C12H24CaCl2N6O7 in C2; r²SCAN+rVV10; bulk modulus divided by modulus of rigidity 2.82; speed of longitudinal sound waves 4.13 km s⁻¹; vt 2.03 km s⁻¹; mean acoustic wave velocity 2.28 km s⁻¹; Debye temperature 320 K; κL,min 1.0 W/(m K)
YbCrMnP2 in I-4m2; r²SCAN; zz component of the Cr electric-field-gradient tensor in its principal axis system 2.22 ×10²¹ V/m²; asymmetry parameter η of the Cr EFG tensor 0.00; magnitude of CQ(Cr) 8.04 MHz; highest pure quadrupole resonance frequency of chromium 4.02 MHz; zz component of the Mn electric-field-gradient tensor in its principal axis system 3.31 ×10²¹ V/m²; asymmetry parameter η of the Mn EFG tensor 0.00